Computed values

CN2Nb3 (space group Immm, #71) by MACE-MPA-0 (machine-learned potential) -> ΔE relative to the Pmmn configuration -0.284 meV/atom
HfO4Zr (space group C2/c, #15) by MACE-MPA-0 (machine-learned potential) -> ΔE relative to the Pmmn configuration -1.259 meV/atom